* chalcopyrite MgGeAs2, neutral Mg-site vacancy: r2SCAN with the RPA's correction RPA-corrected E_f(VX) for the least electronegative element X 3.64 eV
* C1 Nb3 [Pmmn], neutral Nb-site vacancy: r2SCAN with the RPA's correction RPA-corrected E_f(VX) for the least electronegative element X 4.11 eV